DFT results

Task: estimate the HSE06 hybrid DFT result for SnGeSi [P-3m1, no. 164] (+3% biaxial strain in the (0001) plane).
Answer: near-Fermi-level density of states (DOS, window half-width ≈ 0.2 eV) 0.025 states/eV per atom

Task: estimate the N12 result for HfRuRhGa [F-43m, no. 216] (+4.5% biaxial strain in the (001) plane).
Answer: near-Fermi-level density of states (DOS, window half-width ≈ 0.2 eV) 0.196 states/eV per atom, Fermi-surface average of v_F 3.775 10⁵ m/s, E_strain 62.84 meV/atom and average in-plane stress (σ_xx + σ_yy)/2 (tensile > 0) 14.54 GPa

Q: What does DFT (PBEsol) give for Ta2Rh [I4/mcm, no. 140] (on the lattice of Ta2Co)?
A: The near-Fermi-level density of states (DOS, window half-width ≈ 0.2 eV) is 0.591 states/eV per atom, the Drude plasma energy ħω_p averaged over directions is 3.601 eV, the bare in-plane plasma frequency ω_p,ab is 3.516 eV, the Drude plasma frequency for light polarized along c is 3.765 eV, the ⟨ρλ⟩ (orientational average) is 14.39 10⁻¹⁶ Ω m² and the basal-plane ρλ is 14.87 10⁻¹⁶ Ω m².

Task: estimate the rMS-RPBEl result for Mg2PdGa3 [Pmm2, no. 25] (remark: doubtful).
Answer: near-Fermi-level density of states (DOS, window half-width ≈ 0.2 eV) 0.273 states/eV per atom

Q: What does r2SCAN+SOC give for HfTiNbGe [P4mm, no. 99] (on the lattice of HfTiNbSn)?
A: The near-Fermi-level density of states (DOS, window half-width ≈ 0.2 eV) is 0.769 states/eV per atom and the Fermi-surface average of v_F is 3.204 10⁵ m/s.

Q: What does HSE06 hybrid DFT give for PdAgO2 [P6_3/mmc, no. 194]?
A: The near-Fermi-level density of states (DOS, window half-width ≈ 0.2 eV) is 0.583 states/eV per atom.

Task: estimate the BEEF-vdW result for Ru3Al5 [Amm2, no. 38].
Answer: near-Fermi-level density of states (DOS, window half-width ≈ 0.2 eV) 0.728 states/eV per atom

Task: estimate the LDA+U result for Lu3As2Bi [P-3m1, no. 164].
Answer: near-Fermi-level density of states (DOS, window half-width ≈ 0.2 eV) 0.257 states/eV per atom

Q: What does DFT (PBEsol) give for AgCu [P6_3/mmc, no. 194] (on the lattice of SnCu)?
A: The near-Fermi-level density of states (DOS, window half-width ≈ 0.2 eV) is 0.300 states/eV per atom, the Fermi-surface average of v_F is 7.859 10⁵ m/s, the Drude plasma energy ħω_p averaged over directions is 6.229 eV, the bare in-plane plasma frequency ω_p,ab is 5.845 eV, the Drude plasma frequency for light polarized along c is 6.934 eV and the ⟨ρλ⟩ (orientational average) is 12.60 10⁻¹⁶ Ω m².

Q: What does HSE06 hybrid DFT give for Au4Si [I-42m] (-1.5% uniaxial strain along [110])?
A: The near-Fermi-level density of states (DOS, window half-width ≈ 0.2 eV) is 0.090 states/eV per atom, the E_strain is 0.373 meV/atom and the axial stress under uniaxial loading (tensile positive) is -0.532 GPa.

Q: What does vdW-DF give for AgAl7 [P4/mmm] (remark: doubtful)?
A: The near-Fermi-level density of states (DOS, window half-width ≈ 0.2 eV) is 0.397 states/eV per atom.

Task: estimate the r2SCAN+SOC result for LaCo2Ga [R-3m, no. 166].
Answer: near-Fermi-level density of states (DOS, window half-width ≈ 0.2 eV) 0.616 states/eV per atom, largest single-site spin moment (m_max) 1.630 Bohr magnetons and magnitude of the largest atomic orbital magnetic moment 0.057 Bohr magnetons

Q: What does r2SCAN+rVV10 give for Mo6RuCo [Pm-3, no. 200] (on the lattice of V6RuCo) (remark: doubtful)?
A: The near-Fermi-level density of states (DOS, window half-width ≈ 0.2 eV) is 1.088 states/eV per atom.

Task: estimate the r2SCAN meta-GGA result for AgInTe2 (silver indium ditelluride) [R3m, no. 160].
Answer: near-Fermi-level density of states (DOS, window half-width ≈ 0.2 eV) 0.131 states/eV per atom

Q: What does DFT (PBEsol) give for AuAs [Imma] (on the lattice of AuP)?
A: The near-Fermi-level density of states (DOS, window half-width ≈ 0.2 eV) is 0.048 states/eV per atom.

Task: estimate the rSCAN result for TaTi3 [I4/mmm].
Answer: near-Fermi-level density of states (DOS, window half-width ≈ 0.2 eV) 1.471 states/eV per atom and Fermi-surface average of v_F 3.154 10⁵ m/s

Q: What does r2SCAN+rVV10 give for BaCrNiAs2 [I-4m2, no. 119] (+3.6% biaxial strain in the (100) plane) (remark: doubtful)?
A: The near-Fermi-level density of states (DOS, window half-width ≈ 0.2 eV) is 0.358 states/eV per atom, the spin polarisation near the Fermi level is 88.83 %, the largest single-site spin moment (m_max) is 2.927 Bohr magnetons, the E_strain is 22.50 meV/atom and the average in-plane stress (σ_xx + σ_yy)/2 (tensile > 0) is 4.551 GPa.

Task: estimate the DFT (PBEsol) result for MoPdNi2Ge2 [P4mm, no. 99] (-0.5% uniaxial strain along [001]).
Answer: near-Fermi-level density of states (DOS, window half-width ≈ 0.2 eV) 0.840 states/eV per atom, E_strain 0.191 meV/atom and axial stress under uniaxial loading (tensile positive) -0.911 GPa

Task: estimate the WC result for Ta2WMoP4 [P3m1].
Answer: near-Fermi-level density of states (DOS, window half-width ≈ 0.2 eV) 0.428 states/eV per atom

Q: What does HSE03 give for Cu2Au2Ag [C2/c, no. 15] (-0.75% biaxial strain in the (001) plane)?
A: The near-Fermi-level density of states (DOS, window half-width ≈ 0.2 eV) is 0.225 states/eV per atom, the E_strain is 0.970 meV/atom and the average in-plane stress (σ_xx + σ_yy)/2 (tensile > 0) is -1.502 GPa.

Q: What does DFT (PBEsol) give for In4GeS3 [I4/mmm, no. 139]?
A: The near-Fermi-level density of states (DOS, window half-width ≈ 0.2 eV) is 0.256 states/eV per atom, the shear modulus (VRH average) is 35.13 GPa, the polycrystalline Young's modulus (Hill) is 89.93 GPa, the C11 is 131.2 GPa, the C12 is 36.42 GPa and the C13 is 36.73 GPa.

Q: What does MS-B86bl give for ZrV2N [P4/nmm, no. 129] (on the lattice of ZrTa2N)?
A: The near-Fermi-level density of states (DOS, window half-width ≈ 0.2 eV) is 0.932 states/eV per atom.

Q: What does HSE06 hybrid DFT give for Ti2NbSi2 [P4/mbm, no. 127] (+1.5% uniaxial strain along [110])?
A: The near-Fermi-level density of states (DOS, window half-width ≈ 0.2 eV) is 0.338 states/eV per atom, the E_strain is 3.083 meV/atom and the axial stress under uniaxial loading (tensile positive) is 4.353 GPa.

Q: What does HSE06 hybrid DFT give for HfSb2 (hafnium diantimonide) [P4/nmm, no. 129]?
A: The near-Fermi-level density of states (DOS, window half-width ≈ 0.2 eV) is 0.300 states/eV per atom.